Computed values

Within rev-vdW-DF2//r2SCAN+rVV10, the reaction O-H* + Hf(NMe2)4 → O-Hf(NMe2)3* + HNMe2 (Hf(NMe2)4 = tetrakis(dimethylamido)hafnium) at a full inhibitor layer of benzotriazole (bound by benzotriazole + OH* → C6H4N3* + H2O; 4.2 per nm²) on amorphous HfO₂ surface with an OH density of 6.7 nm⁻² (1.19 nm² supercell) (remark: not checked against measurements; a surface atom is drawn up, over an unknown barrier; one patch of a glass that a learned potential made) is found to have a reaction energy (from the separated reactants to the adsorbed products) of 1.39 eV and a reaction energy (from the separated reactants to the separated products) of 1.39 eV.